Computed values

With r2SCAN+rVV10, we obtain for a Cl atom (in Cl2OV; bonded to V; one of 2 alike) of the adsorbed product of the step N-H* + VOCl3 → N-VOCl2* + HCl on β-Si3N4(0001) with 6.0 NH2 and 6.0 NH per nm² (coverage 0.67 per nm²) (remark: the product may have lower forms) a bond length Cl-V of 2.18 Å and a height above the adsorbate-free surface's top heavy atom of 2.7 Å.